Computed values

Si0.5Ge0.5(100) with OH bonded to each dimer's Si and H bonded to its Ge, alternating from side to side along the dimer row, band of the antisymmetric C-H stretch of CH3 bonded to N (the lower in wavenumber of 2 such; 8 modes per cell) at the reacting site after the step O-H* + Hf(NMe2)4 → O-Hf(NMe2)3* + HNMe2, 1.2 nm² cell by PBEsol (remark: one random arrangement of the alloy; the product may have lower forms) => ⟨d⟩ of the stretching bonds 1.111 Å
OH-terminated α-cristobalite SiO2(101) with 4.9 single Si-OH groups per nm², band of the antisymmetric Hf-Cl stretch of Cl bonded to Hf (one mode per cell) at the reacting site after the step Mg-O-H* + HfCl4 → Mg-O-HfCl3* + HCl (earlier: MgCp2 binds at O-H and loses Cp as CpH, then H2O replaces the grafted group's Cp with OH, releasing CpH), 1.6 nm² cell by rev-vdW-DF2 (remark: the product may have lower forms) => ⟨d⟩ of the stretching bonds 2.341 Å